Simulation summary

At the DFT (r2SCAN) level, NiHfAs2 (space group P4/nmm) shows a volume of 15.9 Å3/atom.

According to OFR2, the (101) surface of NaTlO2 (space group I41/amd) (4.3 Å film) (remark: doubtful: it includes the strain energy of another functional's geometry) has a surface energy γ of 0.54 J/m^2.